The (100) face of AuRa2O3 (Immm, orthorhombic) (film thickness 7.7 Å) was studied in BEEF-vdW, where its work function φ equals 2.4 eV. Within r2SCAN+D3(BJ), the (110) surface of Mg4NbRh5 (P4/mmm) (8.8 Å film) is found to have a work function φ of 4.4 eV.